monoclinic Cs₂SnS₂ in #14 was studied in r²SCAN+rVV10, where its nearest-neighbour bond length d(Sn–S) equals 2.50 Å and its nearest-neighbour bond length d(Cs–S) equals 3.43 Å. Within r2SCAN meta-GGA, orthorhombic Ca₂YAgAu₂In₃ in #38 is found to have a nearest-neighbour bond length d(Ag–In) of 2.85 Å, a nearest-neighbour bond length d(Au–In) of 2.93 Å, a nearest-neighbour bond length d(Y–Au) of 3.05 Å and a nearest-neighbour bond length d(Ca–Au) of 3.10 Å. Within r2SCAN meta-GGA, hexagonal RhPtSn in #194 is found to have a nearest-neighbour bond length d(Rh–Sn) of 2.59 Å and a nearest-neighbour Pt–Pt distance of 2.81 Å. orthorhombic KPu₂S₆ in #71 was studied in r2SCAN meta-GGA, where its nearest-neighbour S–S distance equals 2.07 Å, its nearest-neighbour bond length d(Pu–S) equals 2.77 Å and its nearest-neighbour bond length d(K–S) equals 3.34 Å.